formula  space group  system  method  result
Si:P (20 nm, 1×10²¹ cm⁻³) on Si:B (1×10¹⁸ cm⁻³) annealed 0.007 s at 1250 °C  -  -  Ours   (PBEsol)  sheet resistance (R$_{sh}$) 187 Ω/sq; active dopant concentration at the surface 42.6 10¹⁹ cm⁻³
InLu$_{2}$  #194  -  PBE  density ρ 9.72 g/cm^3; E$_{hull}$ (compound itself excluded from the hull) -21 meV per atom; atomization energy per atom 3.87 eV/atom; DOS(E$_{F}$) 1.08 per eV per atom
Li3GaO3  C2221  -  HSE06  calculated band gap 5.42 eV
Si: silicon with 1 P added and 3 Si removed, in charge state +1, structure e8015f  -  -  Ours   (PBEsol)  energy relative to the starting structure -0.46 eV
Cu$_{5}$Mg$_{3}$As$_{4}$(001)  #99  -  learned potential, on a structure that it relaxed and DFT didn't  MLIP adsorption energy E$_{ads}$ of H at the MLIP-relaxed geometry 0.52 eV; E$_{ads}$(CH$_{3}$) from MLIP relaxation 1.28 eV; hydrogen adsorption energy minus CH$_{3}$ adsorption energy, relaxed and evaluated with a machine-learning interatomic potential -0.77 eV
Mg$_{2}$Lu$_{3}$Sb$_{3}$O$_{14}$  #166  -  r2SCAN  formation energy per atom -2.67 eV/atom
NbPS  #71  H in an interstitial position ($\mathrm{H_{i}}$)  r2SCAN  binding energy of an extra hydrogen atom to the host lattice -1.32 eV; relaxation volume of one H interstitial 4.3 Å3; ΔM$_{tot}$ of the cell on adding one H atom 0.00 μ_B
LuK$_{3}$I$_{6}$  #5  -  r2SCAN+rVV10  formation energy per atom -1.60 eV/atom
Pb$_{2}$PtRhCs(001)  #119  -  PBE  surface energy γ 0.20 J/m2
CuZr$_{2}$Sb$_{3}$  #115  -  r2SCAN+rVV10  calculated band gap 0.00 eV
corundum-type Ta$_{2}$Mg$_{4}$O$_{9}$  -  -  DD-r2SCANH with spin-orbit coupling  difference between the lowest direct and fundamental band gaps (E$_{dir}$ − E$_{g}$) in DD-r2SCANH 0.00 eV
Rb2Pd3S4  Fmmm  -  r2SCAN  magnetization M 0.00 μB/atom